Q: What does vdW-DF-cx give for Cs4ZnHgCl8 [Pm] (remark: doubtful: it includes the strain energy of another functional's geometry)?
A: The energy of mixing ΔE_mix (reference states: Cs2HgCl4 and Cs2ZnCl4, both in space group P21) is 0.182 meV/atom.